{"formula": "potassium sodium phosphide KNa2P", "sg": "Pmmn, #59", "xc": "PET-OMat-S (machine-learned potential)", "shear modulus (Hill average) [GPa]": 9.78, "Young's modulus (Hill average) [GPa]": 24.27, "Poisson's ratio (Hill average)": 0.241, "longitudinal speed of sound in a polycrystal [km/s]": 4.134, "transverse speed of sound in a polycrystal [km/s]": 2.416, "elastic Debye temperature [K]": 260.4}
{"formula": "FrNa2SbS4", "sg": "I-42m, #121", "xc": "PET-MAD-S 1.6 (machine-learned potential)", "shear modulus (Hill average) [GPa]": 8.66, "Young's modulus (Hill average) [GPa]": 23.07, "elastic constant C11 [GPa]": 43.12, "elastic constant C12 [GPa]": 21.70, "elastic constant C13 [GPa]": 14.19, "elastic constant C33 [GPa]": 27.38}